First-principles data

formula, space group, system, method, hole mass (harmonic mean over directions) [m_e], energy relative to the unstrained cell [meV/atom], "mean in-plane stress, positive in tension [GPa]"
C5 Si4 Sn1, "R3m, No. 160", under biaxial strain of +1.5% in the (0001) plane, GFN1-xTB (tight binding), 1.242, 7.810, 7.011